Simulation summary

With BLYP, we obtain for Pt2AgNiSi4 in Pm (ε_biax = +1.5% in the (001) plane) a density of electronic states g(E) within roughly 0.2 eV on either side of the Fermi level of 0.325 states/eV per atom.

With DFT (r2SCAN), we obtain for CuCPS in R3m (R3m configuration, 55% heteroatomic pairs) a ΔE relative to the R3m ordered structure (40% unlike pairs) of -28.12 meV per atom.

Calculations on GeH3BrClF in Pnma with r2SCAN+rVV10 yield a directionally averaged hole effective mass (harmonic mean) of 2.492 m0.

Calculations on Fe2Ru9Cu in P4/mmm (-1.5% biaxial strain in the (001) plane) with MACE-MPA-0 (machine-learned potential) yield an atomic volume of 13 Å³/atom.